Simulation summary

Within HSE06, near-interfacial O_i defect in an a-HfO₂/a-In₃GaZn₂O₈ stack (1.0 Å into the amorphous HfO2 from interface 1, bonded to 1 In + 2 O at charge +2, bonded to 1 Hf + 1 In + 1 Zn at charge -2) (remark: one site in one model; a metastable level; this method missed its lab check) is found to have a transition level above valence band of amorphous In3GaZn2O8 (-1/-2) of 1.21 eV, a transition level below conduction band of amorphous In3GaZn2O8 (-1/-2) of 1.05 eV, a transition level above valence band of amorphous HfO2 (-1/-2) of 1.64 eV and a transition level below conduction band of amorphous HfO2 (-1/-2) of 3.92 eV.